Calculated properties

| compound | system | method | remark | result |
|---|---|---|---|---|
| amorphous HfO2 film surface with an areal OH density of 6.7/nm² | reaction OH* + BuSH → SBu* + H2O (BuSH = butanethiol), 1.19 nm² periodic slab, gas held at 10 Pa | transition-state theory on ωB97M-V//r2SCAN+rVV10 | r2SCAN+rVV10 missed its lab check on sticking probabilities; one patch of a glass that a learned potential made | Arrhenius activation energy of the reaction from the adsorbed state at 250 °C 0.70 eV; log10[k(250 °C)/s⁻¹] for the adsorbed precursor state reacting 5.9; log10(k_−1/s⁻¹) for the reverse step at 250 °C 7.2; decadic logarithm of the reaction probability per incident molecule at 250 °C -1.9 |
| hydroxylated α-cristobalite SiO2(101) (4.9 single silanols/nm²) | reaction O-H* + Mo(PhEt)2 → O-Mo(PhEt)(PhEt·H)* (Mo(PhEt)2 = bis(ethylbenzene)molybdenum), 1.63 nm² periodic slab, gas held at 10 Pa | transition-state theory on HSE06-D3(BJ)//r2SCAN+rVV10 | r2SCAN+rVV10 missed its lab check on sticking probabilities; a lower path may exist | Arrhenius activation energy of the reaction from the adsorbed state at 250 °C 1.51 eV; log10[k(250 °C)/s⁻¹] for the adsorbed precursor state reacting -2.8; log10(k_−1/s⁻¹) for the reverse step at 250 °C 4.6; log10(forward TOF / s⁻¹) at 250 °C, without the back reaction -7.1 |
| Si0.5Ge0.5(100), with OH on each dimer's Si and H on its Ge, on alternate sides of the row | reaction Ge-H* + Ru(tmm)(CO)3 → Ge-Ru(CO)3(tmm·H)* (Ru(tmm)(CO)3 = tricarbonyl(trimethylenemethane)ruthenium) at a full inhibitor layer of (dimethylamino)trimethylsilane (bound by SiMe3(NMe2) + H* → SiC3H9* + C2H7N; 3.3 per nm²), 1.22 nm² cell, gas at 10 Pa | transition-state theory on HSE06-D3(BJ)//r2SCAN+rVV10 | not checked against measurements; a structure isn't fully relaxed; from a constrained structure, not a true saddle; one random arrangement of the alloy; with estimated vibrations | Arrhenius activation energy of the reaction from the adsorbed state at 250 °C 4.56 eV; log10[k(250 °C)/s⁻¹] for the adsorbed precursor state reacting -31.1; decadic logarithm of the reaction probability per incident molecule at 250 °C -45.1 |
| amorphous MoO3 with 4.1 OH per nm² (a model of molybdenum's native oxide) | reaction C2H3O2* + H2O → AcOH + OH* at a full inhibitor layer of acetic acid (bound by AcOH + OH* → C2H3O2* + H2O; 4.1 per nm²), 1.46 nm² cell, gas at 10 Pa | transition-state theory on HSE06-D3(BJ)//r2SCAN+rVV10 | r2SCAN+rVV10 missed its lab check on layers' densities and losses; an upper limit; from a constrained structure, not a true saddle; one patch of a glass that a learned potential made; with estimated vibrations | Arrhenius activation energy of the reaction from the adsorbed state at 250 °C 0.56 eV; log10[k(250 °C)/s⁻¹] for the adsorbed precursor state reacting 8.4; decadic logarithm of the reaction probability per incident molecule at 250 °C -4.0 |
| bare Cu(110) | reaction Ru(tmm)(CO)3 → Ru(CO)3* + tmm* (Ru(tmm)(CO)3 = tricarbonyl(trimethylenemethane)ruthenium) at a full inhibitor layer of (dimethylamino)trimethylsilane (bound by SiMe3(NMe2) → SiC5H14N* + ½ H2; 1.9 per nm²), less one molecule per cell,, 1.08 nm² cell, gas at 10 Pa | transition-state theory on optB88-vdW//r2SCAN+rVV10 | not checked against measurements; from a constrained structure, not a true saddle; with estimated vibrations | Arrhenius activation energy of the reaction from the adsorbed state at 250 °C 0.83 eV; log10[k(250 °C)/s⁻¹] for the adsorbed precursor state reacting 5.1; log10(k_−1/s⁻¹) for the reverse step at 250 °C 2.1; log10(forward TOF / s⁻¹) at 250 °C, without the back reaction 4.1 |
| bare Ru(0001) slab | reaction Ru(EtCp)2 → C14H17Ru* + H* (by C-H scission; Ru(EtCp)2 = bis(ethylcyclopentadienyl)ruthenium) at a full inhibitor layer of p-toluidine (bound by toluidine → C7H8N* + ½ H2; 1.9 per nm²), less one molecule per cell,, 1.57 nm² periodic slab, gas held at 10 Pa | transition-state theory on optB88-vdW//r2SCAN+rVV10 | not checked against measurements; a higher saddle may lie on the way; with estimated vibrations | Arrhenius activation energy of the reaction from the adsorbed state at 250 °C 1.14 eV; log10[k(250 °C)/s⁻¹] for the adsorbed precursor state reacting 2.1; log10(k_−1/s⁻¹) for the reverse step at 250 °C 5.3; decadic logarithm of the reaction probability per incident molecule at 250 °C 0.0 |
| pristine (100) surface of TiN | reaction Ru(tmm)(CO)3 → Ru(tmm)(CO)2* + CO* (Ru(tmm)(CO)3 = tricarbonyl(trimethylenemethane)ruthenium) at a full inhibitor layer of p-toluidine (bound by toluidine → C7H8N* + ½ H2; 5.6 per nm²), 1.78 nm² periodic slab, gas held at 10 Pa | transition-state theory on optB88-vdW//r2SCAN+rVV10 | not checked against measurements; a surface atom is drawn up, over an unknown barrier; from a constrained structure, not a true saddle; its electronic state is in doubt; with estimated vibrations | Arrhenius activation energy of the reaction from the adsorbed state at 250 °C 6.52 eV; log10[k(250 °C)/s⁻¹] for the adsorbed precursor state reacting -51.6; decadic logarithm of the reaction probability per incident molecule at 250 °C -65.6 |
| bare W(110) slab | reaction CHO2* + H2O → HCOOH + OH* at a full inhibitor layer of HCOOH (bound by HCOOH → CHO2* + ½ H2; 7.4 per nm²), 1.48 nm² periodic slab, gas held at 10 Pa | transition-state theory on r2SCAN+rVV10 | this method missed its lab check on layers' densities and losses | Arrhenius activation energy of the reaction from the adsorbed state at 250 °C 0.68 eV; lg(A/s⁻¹) for the forward reaction of the adsorbed reactant, T = 250 °C 12.4; log10[k(250 °C)/s⁻¹] for the adsorbed precursor state reacting 5.9; log10(k_−1/s⁻¹) for the reverse step at 250 °C 11.9; Arrhenius activation energy for product desorption into the gas phase at 250 °C 1.28 eV; log10 of the pre-exponential factor for product desorption in s⁻¹ at 250 °C 18.1 |
| bare Co(0001) slab | reaction [C2H5O]* + MoCl5 → Cl* + [C2H5O]MoCl4* at a full inhibitor layer of ethanol (bound by EtOH → C2H5O* + ½ H2; 5.4 per nm²), less one molecule per cell,, 1.47 nm² periodic slab, gas held at 10 Pa | transition-state theory on r2SCAN+rVV10 | not checked against measurements; from a constrained structure, not a true saddle; the reference layer relaxed to a lower form; with estimated vibrations | Arrhenius activation energy of the reaction from the adsorbed state at 400 °C 1.31 eV; lg(A/s⁻¹) for the forward reaction of the adsorbed reactant, T = 400 °C 13.2; log10[k(400 °C)/s⁻¹] for the adsorbed precursor state reacting 3.4; log10(k_−1/s⁻¹) for the reverse step at 400 °C 1.6; log10(forward TOF / s⁻¹) at 400 °C, without the back reaction 3.3 |
| bare a-Al2O3 | reaction [C6H6N]* + HfCl4 → Cl* + [C6H6N]HfCl3 at a full inhibitor layer of aniline (bound by aniline → C6H6N* + H*; 2.7 per nm²), 1.11 nm² periodic slab, gas held at 10 Pa | transition-state theory on r2SCAN+rVV10 | not checked against measurements; from a constrained structure, not a true saddle; one patch of a glass that a learned potential made; the products lie above the transition state; with estimated vibrations | Arrhenius activation energy of the reaction from the adsorbed state at 250 °C 0.71 eV; lg(A/s⁻¹) for the forward reaction of the adsorbed reactant, T = 250 °C 13.1; log10[k(250 °C)/s⁻¹] for the adsorbed precursor state reacting 6.3; decadic logarithm of the reaction probability per incident molecule at 250 °C -1.6 |
| amorphous WO3 with 4.1 OH per nm² (a model of tungsten's native oxide), carrying the product of O-H* + RuCpEt(CO)2 → O-Ru(C5H5)(CO)2* + C2H6 | reaction Ru(C5H5)(CO)2* + H2 → RuH(C5H5)(CO)2* + H* (with that H on an atom that held the fragment, and then RuC7H6O2 leaves to the gas), 1.46 nm² periodic slab, gas held at 10 Pa | transition-state theory on rev-vdW-DF2//r2SCAN+rVV10 | not checked against measurements; one patch of a glass that a learned potential made; the precursor's own reaction is doubtful | Arrhenius activation energy of the reaction from the adsorbed state at 250 °C 1.15 eV; log10[k(250 °C)/s⁻¹] for the adsorbed precursor state reacting 1.3; log10(k_−1/s⁻¹) for the reverse step at 250 °C 3.0; Arrhenius activation energy for product desorption into the gas phase at 250 °C 0.66 eV; log10 of the rate coefficient for desorption of the gaseous product in s⁻¹ at 250 °C 11.6; decadic logarithm of the reaction probability per incident molecule at 250 °C -12.1 |
| hydroxylated m-ZrO2(-111), bridging OH coverage 4.5 nm⁻² | reaction O-H* + MoO2Cl2 → O-MoO2Cl* + HCl at a full inhibitor layer of butanethiol (bound by BuSH + OH* → C4H9S* + H2O; 3.0 per nm²), 1.33 nm² periodic slab, gas held at 10 Pa | transition-state theory on HSE06-D3(BJ)//r2SCAN+rVV10 | not checked against measurements; from a constrained structure, not a true saddle; the products lie above the transition state; with estimated vibrations | Arrhenius activation energy of the reaction from the adsorbed state at 400 °C 1.09 eV; log10[k(400 °C)/s⁻¹] for the adsorbed precursor state reacting 5.1 |
| bare cubic TaN(100), distorted | reaction Hf(OiPr)4 → C12H27HfO4* + H* (by C-H scission, on the surface's metal atoms; Hf(OiPr)4 = tetraisopropoxohafnium), 1.54 nm² cell, gas at 10 Pa | transition-state theory on r2SCAN+rVV10 | this method missed its lab check on sticking probabilities; a structure isn't fully relaxed; the ideal slab's distortion is peculiar to this cell | Arrhenius activation energy of the reaction from the adsorbed state at 250 °C 1.17 eV; lg(A/s⁻¹) for the forward reaction of the adsorbed reactant, T = 250 °C 12.5; log10[k(250 °C)/s⁻¹] for the adsorbed precursor state reacting 1.3; log10(k_−1/s⁻¹) for the reverse step at 250 °C -4.3; decadic logarithm of the reaction probability per incident molecule at 250 °C 0.0 |
| bare TiSi2 (C54) (001) | reaction MoO2Cl2 → MoO2Cl* + Cl* at a full inhibitor layer of ethanol (bound by EtOH → C2H5O* + H*; 5.1 per nm²), 1.57 nm² periodic slab, gas held at 10 Pa | transition-state theory on optB88-vdW//r2SCAN+rVV10 | not checked against measurements; from a constrained structure, not a true saddle; the slab has a lower form; the top may be a constrained point on the way into the layer; with estimated vibrations | Arrhenius activation energy of the reaction from the adsorbed state at 400 °C 0.41 eV; log10(k_−1/s⁻¹) for the reverse step at 400 °C 5.8; log10(forward TOF / s⁻¹) at 400 °C, without the back reaction 0.8 |
| amorphous TiO2 film surface with an areal OH density of 4.1/nm² | reaction O-[C3H9Si]* + TiCl4 → O-TiCl3* + [C3H9Si]Cl at a full inhibitor layer of (dimethylamino)trimethylsilane (bound by SiMe3(NMe2) + H* → SiC3H9* + C2H7N; 3.4 per nm²), 1.46 nm² periodic slab, gas held at 10 Pa | transition-state theory on r2SCAN+rVV10 | not checked against measurements; one patch of a glass that a learned potential made; with estimated vibrations | Arrhenius activation energy of the reaction from the adsorbed state at 250 °C 1.51 eV; lg(A/s⁻¹) for the forward reaction of the adsorbed reactant, T = 250 °C 13.1; log10[k(250 °C)/s⁻¹] for the adsorbed precursor state reacting -1.5; log10(k_−1/s⁻¹) for the reverse step at 250 °C 1.0; decadic logarithm of the reaction probability per incident molecule at 250 °C -9.3 |
| H-passivated Si(100)-2×1 with each dimer atom bonded to one H | reaction Si-H* + MoO2Cl2 → Si-(MoO2Cl2·H)*, 1.18 nm² periodic slab, gas held at 10 Pa | transition-state theory on rev-vdW-DF2//r2SCAN+rVV10 | this method missed its lab check on sticking probabilities; a lower, reacted state exists; with estimated vibrations | Arrhenius activation energy of the reaction from the adsorbed state at 250 °C 0.63 eV; log10[k(250 °C)/s⁻¹] for the adsorbed precursor state reacting 6.0; log10(k_−1/s⁻¹) for the reverse step at 250 °C 5.3; log10(forward TOF / s⁻¹) at 250 °C, without the back reaction -3.7 |